First-principles data

- Cd₄Te₂SSe [Cm]: r2SCANh (remark: doubtful: it includes the strain energy of another functional's geometry) energy of mixing from Cd4S3Se and Cd4Te3Se in the Cm structure 20.35 meV/atom